Computed values

- cubic SrO(100)/monoclinic AlNbO4(20-1) interface, fit 2: r2SCAN+rVV10 with HSE06 band edges valence band discontinuity ΔEv (positive if higher in the film) 0.723 eV, conduction band discontinuity ΔEc (positive if higher in the film) 0.382 eV
- R-3m Sb2Te3(0001) on R-3 Zn2SiO4(21-31): r2SCAN+rVV10 with HSE06 band edges valence band discontinuity ΔEv (positive if higher in the film) 2.33 eV, conduction band discontinuity ΔEc (positive if higher in the film) -2.31 eV
- tetragonal ZrO2(001)/orthorhombic Y3TaO7(010) interface, fit 2: r2SCAN+rVV10 with HSE06 band edges valence band discontinuity ΔEv (positive if higher in the film) -1.75 eV, conduction band discontinuity ΔEc (positive if higher in the film) -1.12 eV
- F-43m ZnS(110) on Pnma SrCO3(001), fit 2: r2SCAN+rVV10 with HSE06 band edges valence band discontinuity ΔEv (positive if higher in the film) 1.50 eV, conduction band discontinuity ΔEc (positive if higher in the film) -1.50 eV